Computed values

* LaPdSn (P-62m): DFT-r2SCAN La-projected mean phonon frequency 102 cm^-1, Pd-projected mean phonon frequency 95 cm^-1, Sn-projected mean phonon frequency 114 cm^-1
* Ba5PtSe4 (I4/mmm, tetragonal), calculated at 300 K: r2SCAN+rVV10 third- to second-order force ratio F3/F2 in percent at classical thermal displacements 20, percent of heat-carrying phonon scattering due to four-phonon processes 17, Wigner coherence term as a percentage of total κL 3